| formula | system | theory | remark | result |
|---|---|---|---|---|
| hydroxylated wurtzite ZnO(0001), with 5.6 bridging OH per nm² | reaction O-H* + HfCl4 → O-HfCl3* + HCl, 1.08 nm² cell | r²SCAN+rVV10 | this method missed its lab check on barriers; includes a rearrangement of the surface; other bonds change too; the polar slab has an unscreened field | ΔE‡ (from the adsorbed state) 0.96 eV |
| m-hafnium oxide | native Hf interstitial, q = 0 | DFT (r2SCAN) | - | QTAIM charge of a single Hf atom 2.8 Å away from the defect centre 2.37 e; QTAIM charge of a single Hf atom 3.0 Å away from the defect centre 2.58 e; QTAIM charge of a single O atom 3.0 Å away from the defect centre -1.37 e; QTAIM charge of a single Hf atom 3.2 Å away from the defect centre 2.58 e; QTAIM charge of a single O atom 3.2 Å away from the defect centre -1.36 e; QTAIM charge of a single O atom 3.3 Å away from the defect centre -1.37 e |
| the gas-phase dissociative ionization e⁻ + LuMe2 → LuMe⁺ + CH3 + 2 e⁻ | - | CCSD(T)//ωB97X-D3(BJ) | not checked against measurements | E_th (thermochemical, 0 K) 8.52 eV |
| the gas-phase reaction SiH3(iPr-amd) → SiH3 + iPr-amd | iPr-amd: N,N'-diisopropylacetamidinato | a collision-limit estimate on ωB97M(2)//PBE0-D3(BJ) | not checked against measurements | log10 of an upper bound on the high-pressure rate constant in s⁻¹ at 200 °C -23.1; log10 of an upper bound on the high-pressure rate constant in s⁻¹ at 300 °C -15.7; log10 of an upper bound on the high-pressure rate constant in s⁻¹ at 400 °C -10.4 |